Computed values

| Crystal | Space group | Case | Method | Average nearest-neighbor distance ⟨d_NN⟩ [Å] | Extent of the slab's atomic coordinates along the surface normal [Å] | Closest atom–atom distance [Å] |
|---|---|---|---|---|---|---|
| (110) LiTaCoAl surface | F-43m, cubic | 16.6 Å film | r²SCAN | 2.503 | 17.32 | 2.373 |